calcium carbonate-IIIb(001) surface, 12.4 Å film / HISS / calculated band gap: 7.0 eV
La$_2$RhPt$_3$Si$_4$ [C222] / DFT-HSE06 / density of states within about 0.4 eV of the Fermi level: 0.390 states/eV per atom